Rb2NiCr2Te4 [Fmmm] was studied in r2SCAN+rVV10, where its cell volume per atom equals 31 Å³/atom.
Within r2SCAN+U+rVV10, Ba4ZnScRuMoO12 [Pmmn] is found to have a cell volume per atom of 13 Å³/atom.